| Compound | Space group | Theory | V/N [Å^3/atom] |
|---|---|---|---|
| Li2BaTe2 | P-3m1 | r²SCAN+rVV10 | 31.2 |
| FeMoO3 | R-3 | r²SCAN+U | 11.1 |
| Ba3Cu2O5 | P-1 | DFT-r2SCAN | 16.8 |
| VWN3 | Pmc2_1 | DFT-r2SCAN | 9.7 |
| YbHgCl2 | P-3m1 | HSEsol | 33.3 |
| NbSiO4 | P2_1 | DFT-r2SCAN | 12.8 |
| GeVO4 | P-1 | r²SCAN+U | 9.5 |
| MnHfO3 | R3c | r²SCAN+U | 12.1 |
| SrTiO2(TeO3) | P-1 | DFT-r2SCAN | 16.4 |
| Cu2TaAl | C2/m | DFT-r2SCAN | 13.8 |
| Ti3Fe2Rh3Sn3 | P3m1 | DFT-PBEsol | 15.6 |
| LaSc3InN5 | P3 | DFT-r2SCAN | 13.6 |
| Mn5CP2 | Pmna | r²SCAN+rVV10 | 12.9 |
| LaNbSn2 | Amm2 | DFT-r2SCAN | 26.9 |
| Ti2GeN | P6_3/mmc | DFT-r2SCAN | 12.7 |
| AlGe | P-3m1 | DFT-r2SCAN | 24.0 |